We ran r2SCAN+rVV10 on a parallel bilayer of H-MoTe2 in AbA BcB stacking (sites lettered from the bottom, anions in capitals) (remark: not checked against measurements) and found that its electrostatic potential difference (vacuum above minus vacuum below) is -51.6 mV, its K-point splitting of the top two valence bands is 58 meV, its average electrostatic potential at the top-layer atoms relative to the bottom-layer atoms is -49.2 mV and its bottom-to-top interlayer electron transfer Δn is 1.53 ×10¹² cm⁻².
When the tantalum nickel germanide TaNiGe (Pnma) (r²SCAN meta-GGA geometry, axes labelled c, a, b from longest to shortest) is calculated with r2SCAN + SOC, the ballistic conductance per unit area across the (001) plane is 0.321 ×10¹⁵ S/m², the ballistic conductance per unit area across the (100) plane is 0.469 ×10¹⁵ S/m², the ballistic conductance per unit area across the (010) plane is 0.349 ×10¹⁵ S/m², the ballistic conductance per unit area across the (110) plane is 0.357 ×10¹⁵ S/m², the ballistic conductance per unit area across the (101) plane is 0.421 ×10¹⁵ S/m² and the ballistic conductance per unit area across the (011) plane is 0.345 ×10¹⁵ S/m².
When AlB2-type yttrium diboride is calculated with DFT (PBEsol), the unit-cell parameter a is 3.272 Å and the unit-cell edge length c is 3.827 Å. When it is measured, a = 3.3 Å (AlB2 type).
We ran PBE0-D3(BJ)//ωB97X-D3(BJ) on the gas-phase dissociation HfH3 → HfH2 + H (remark: not checked against measurements) and found that its ΔE$_{diss}$(0 K) is 3.11 eV.
When a C atom (bonded to 3 H and Ga; one of 3 alike) of intact adsorbed GaMe3 on α-cristobalite SiO2(101) with 4.9 single silanols per nm² (coverage 0.61 per nm²) is calculated with PBEsol ΔSCF on r2SCAN+rVV10 geometries (remark: its lab check passed, but had no case like this), the C 1s core-electron binding energy (CEBE) from the adsorbate-free substrate's vacuum level on a scale anchored to one measured line is 288.88 eV.
When an isolated pair of neutral H and Cs atoms (lowest electronic state found, head-on collision, by centre-of-mass energy) is calculated with scalar-relativistic r2SCAN (remark: not checked against measurements), the distance of closest approach r$_{0}$ at E = 1000 eV is 0.214 Å and the distance of closest approach r$_{0}$ at E = 3000 eV is 0.1138 Å.
When Ga-site-doped GaAs (F-43m) with 8.1×10²⁰ Cd atoms per cm³ (3.7% of that sublattice) (neutral dopants arranged periodically, fixed undoped r2SCAN cell, without spin-orbit interaction) is calculated with TASK on r2SCAN geometries (remark: not checked against measurements), the height of the valence-band maximum (VBM) above the Fermi energy is 0.251 eV and the energy difference between the conduction band edge and the Fermi level (E$_{c}$ − E$_{F}$) is 1.682 eV.
We ran scalar-relativistic PBE0 on an isolated pair of neutral Cd and La atoms (lowest electronic state found, classical scattering by the repulsive part of the potential, by centre-of-mass energy) (remark: not checked against measurements) and found that its diffusion cross section at 100 eV is 5.61 Å², its diffusion cross section at 300 eV is 3.58 Å², its diffusion cross section at 1000 eV is 2.06 Å² and its diffusion cross section at 3000 eV is 1.11 Å².